DFT results

| formula | case | functional | remark | Hf 4f7/2 binding energy (referenced to the vacuum level of the adsorbate-free surface, calibrated to one measured line) [eV] |
|---|---|---|---|---|
| fluorinated monoclinic HfO2(001), with 7.6 bridging F per nm² | surface Hf atom (bonded to 4 O and 2 F, and to F of the adsorbate; 1.0 Å below the adsorbate-free surface's top heavy atom) beside reacted ClF3 (split into ClF2 (on O) and F (on Hf)), coverage 0.95 per nm² | HSE06 ΔSCF on r2SCAN+rVV10 geometries | its lab check passed, but had no case like this; one of several forms of this termination; the surface is metastable, as it has a lower form; its calibration, in a metal, may not carry over; other products may be lower; less sure for a transition metal in a compound | 23.00 |